We ran ωB97M-V//ωB97X-D3(BJ) on the homogeneous gas-phase silylation step WOCl₄ + SiH₂Cl₂ → WO(SiHCl₂)Cl₃ + HCl (remark: not checked against measurements) and found that its enthalpy of reaction at 298 K is 57.3 kJ/mol, its ΔrG(100 °C, 1 bar) is 61.1 kJ/mol, its ΔrG(200 °C, 1 bar) is 62.7 kJ/mol, its ΔrG(300 °C, 1 bar) is 64.3 kJ/mol and its ΔrG(400 °C, 1 bar) is 65.9 kJ/mol.